DFT results

formula  case  method  remark  O K-edge XANES onset shift (same atom, with defect minus without) [eV]  O K-edge XANES centroid shift (same atom, with defect minus without) [eV]
amorphous InGaZnO4 (cooled at 270 K/ps)  O atom (neighbours Ga at 1.82 Å (which has 4 O), Zn at 1.95 Å (4 O), In at 2.09 Å (3 O); 2.6 Å from the defect) at an O vacancy (charge 0; the missing O was bonded to 1 In and 3 Zn; nearest metals In at 1.4 Å, Zn at 1.7 Å, Zn at 2.1 Å, Zn at 2.4 Å and Ga at 3.7 Å)  r2SCAN with a full core hole  such values missed their lab check; a learned potential made the glass  0.12  0.04